compound, space group, system, theory, remark, result
gas-phase dissociation Hf(MeCp)2Me(OMe)⁻ → Hf(MeCp)Me(OMe)⁻ + MeCp, -, -, ωB97M-V//ωB97X-D3(BJ), not checked against measurements; more diffuse functions might bind the anion more; the ion is at best metastable, dissociation energy (T = 0 K) 3.66 eV
α-cristobalite SiO2(101) with 4.9 Si-CH3 per nm², -, "surface Si atom (bonded to 3 O, and to F of the adsorbate; 2.3 Å below the adsorbate-free surface's top heavy atom) beside reacted WF6 (split into CH3F5W (with CH3 from the slab, with no bond to the surface) and F (on Si)), coverage 0.61 per nm²", r²SCAN ΔSCF on r²SCAN+rVV10 geometries, "its lab check passed, but had no case like this; other products may be lower", "Si 2p3/2 XPS binding energy referred to the vacuum level of the surface before adsorption and calibrated to a single measured peak 108.17 eV; XPS chemical shift of Si 2p3/2 from the substrate component 0.70 eV; Si 2p3/2 CLS in the initial-state approximation, relative to the substrate peak 0.50 eV; final-state term of ΔEB(Si 2p3/2) relative to the substrate peak 0.20 eV"
"Pt(111) slab, initially bare, with O surface coverage of 7.5 atoms per square nanometre", -, lateral cell area of 0.80 nm², r²SCAN+rVV10, "a rebuilt layer, which a real surface needn't reach; from a provisional projection; r2SCAN+rVV10's magnetism here may be an artefact", "mean ICOHP per O-Pt bond, added O with 3 Pt neighbors -3.43 eV; ICOBI_avg (O–Pt) for added O with 3 O–Pt bonds 0.44"
reduced-density amorphous InGaZnO4 (ρ = 5.53 g cm⁻³), -, "In atom (bonded to 6 O; 3.70 Å from the defect) at interstitial H (charge -1; as H on metal; nearest metals In at 1.8 Å, In at 2.1 Å, Zn at 2.9 Å, In at 3.4 Å and In at 3.5 Å)", HSE06 on r²SCAN geometries, "such values missed their lab check, which had only other elements; a learned potential made the glass; usually not the lowest form at this charge", ¹¹⁵In quadrupole coupling C_Q (eQV_zz/h) -206 MHz
"clean, fully strained Ge0.875Sn0.125(001)-2×1, lattice-matched in plane to Ge (strain −1.9%)", -, "reaction BH3(g) → BH2* + H* (dissociative adsorption) at the two atoms of one dimer (bare Ge and bare Ge), 2.56 nm² slab cell", rev-vdW-DF2//r²SCAN+rVV10, not checked against measurements; one random arrangement of the alloy, E_ads before reaction (negative = bound) -1.17 eV
β-Si3N4, P63/m, "Ti on Si's site, charge -2, spin 1, about Cs symmetry, nucleus: Si with 4 N at 1.72 to 1.74 Å, 4.66 Å from the atom with the most spin", PBEsol on HSE06 geometries, the isotropic part lacks core polarization, isotropic HFCC of ²⁹Si -18.3 MHz; anisotropic part b of the silicon-29 hyperfine interaction (where A∥ = a + 2b) -0.75 MHz
ordered In0.125Al0.875N, #8, "Ru_Al, ordered alloy, Wyckoff position 4b, coordinated by 4 N at an average distance of 1.90 Å", HSE06, -, "shortest Ru–N bond length, q = +2 1.87 Å; Δr(Ru) from the lattice site, q = +2 0.10 Å; shortest Ru–N bond length, q = +1 1.94 Å; Δr(Ru) from the lattice site, q = +1 0.13 Å; shortest Ru–N bond length, q = 0 2.02 Å; Δr(Ru) from the lattice site, q = 0 0.13 Å"
4H-SiC, -, "V_C–V_C complex, 4H polytype, charge -1, spin 1/2, on the quasi-cubic site of C and the quasi-cubic site of C, about C1 symmetry, nucleus: Si with 3 C at 1.87 to 1.93 Å, 3.12 Å from the atom with the most spin", HSE06, -, N↑ − N↓ in the atom's Voronoi cell 0.110 electrons; atomic s spin population ρs (PAW sphere) 0.012 electrons; Np↑ − Np↓ in the atom's PAW sphere 0.026 electrons; atomic d spin population ρd (PAW sphere) 0.009 electrons
amorphous HfO2 with 6.7 OH/nm², -, "reaction [C2H5S]* + Hf(NMe2)4 → NMe2* + [C2H5S]Hf(NMe2)3 (Hf(NMe2)4 = tetrakis(dimethylamido)hafnium) at a full inhibitor layer of ethanethiol (bound by EtSH + OH* → C2H5S* + H2O; 3.3 per nm²), less one molecule per cell,, lateral cell area: 1.19 nm²", optB88-vdW//r²SCAN+rVV10, not checked against measurements; in the adsorbed product the ligand only bridges to the surface; one patch of a glass that a learned potential made, "reaction energy to the adsorbed products, relative to the separated reactants -1.18 eV"
step Ti(CH3)I3* + H* → TiI3* + CH4* on the Al-terminated γ-TiAl(110) surface, -, -, rev-vdW-DF2, this method missed its lab check, E_act vs. separately adsorbed reactants 1.52 eV
gaseous AlHI, -, name: hydridoiodoaluminium, ωB97X-D3(BJ), -, harmonic vibrational frequency of mode 1 of 3 (ascending order) 362 cm-1; harmonic vibrational frequency of mode 2 of 3 (ascending order) 542 cm-1; harmonic vibrational frequency of mode 3 of 3 (ascending order) 1847 cm-1
product complex of the vapor-phase ligand redistribution RuOF4 + AlCl3 → RuOClF3 + AlCl2F, -, in the singlet electronic state, PBE0-D3(BJ)//ωB97X-D3(BJ), not checked against measurements, 298 K enthalpy referenced to the isolated reactants -156.5 kJ/mol
"As dangling bond (backed by one As, one Ga and one In) with added H near the interface of Al2O3 on As-terminated In0.5Ga0.5As(001)", -, "depth 0.9 Å in the In0.5Ga0.5As, upper As-terminated (001) face against Al2O3, interface 1", HSE06, one site in one model; one charge is only metastable; a lower structure may be missing; includes a wider rearrangement of the stack; the defect moves or rebonds away from this site; this method missed its lab check, 0/-2 CTL relative to the In0.5Ga0.5As VBM 0.61 eV
AlN, -, "C_i, total magnetization (μB): 1 for q = -1, 0 for q = -2, metastable minimum for q = -1", HSE06, such values missed their lab check, "Franck–Condon shift dFC in charge state -1, from the geometry of charge state -2 0.94 eV; electron–phonon coupling strength (Huang–Rhys factor) in charge state -1, from the geometry of charge state -2 13; 1D effective phonon energy ħΩ, charge -1, -1/-2 CCD 66 meV; Franck–Condon shift dFC in charge state -2, from the geometry of charge state -1 0.95 eV; electron–phonon coupling strength (Huang–Rhys factor) in charge state -2, from the geometry of charge state -1 13; 1D effective phonon energy ħΩ, charge -2, -1/-2 CCD 65 meV"
MgO, Fm-3m, "F on O's site next to N on O's site, in its lowest form at each charge", HSE06, the pair may not be bound; the supercell may bias an open shell's anisotropy; not checked against measurements, "lowest principal value of the elastic dipole tensor for q = +2, EF = E_VBM (positive = expansive) 5.2 eV; intermediate principal double-force moment of the defect (elastic dipole, positive = expansive), charge +2, Fermi level at the top of the valence band 9.0 eV; elastic dipole tensor, max. principal value (q = +2, EF at VBM, > 0 for expansion) 10.2 eV"
monoclinic (P21/c) Hf0.5Zr0.5O2 with Sc on 6.25% of the cation sites and compensating vacancies on 1.56% of the O sites, -, "clamped to the polar phase's (001) plane at -2% biaxial strain, in its own lowest orientation, one quasi-random Hf15Zr15Sc2O63 cell", HSE06 on r²SCAN+rVV10 geometries, not checked against measurements, computed band gap (counting any defect levels) 5.18 eV